Calculated properties

When Na3Y2InS6 (space group C2/m) is calculated with DFT-PBEsol, the polycrystalline longitudinal sound velocity is 5.021 km/s, the polycrystalline transverse sound velocity is 2.915 km/s and the Debye temperature from elastic constants is 345.3 K.
We ran PET-OMat-S (machine-learned potential) on the (110) surface of B2 GaCo (space group Pm-3m) (4.1 Å film) and found that its surface energy σ is 1.43 J m⁻².
We ran DFT-PBEsol on Cd1 Se1 Sn1 Te1 (space group R3m, No. 160) and found that its cell volume per atom is 26.6 Å^3/atom.
We ran MACE-MPA-0 (machine-learned potential) on neutral Hf on the Ge site in scheelite-type hafnium germanate (24-atom cell, from the pure elements) and found that its formation enthalpy is -5.03 eV.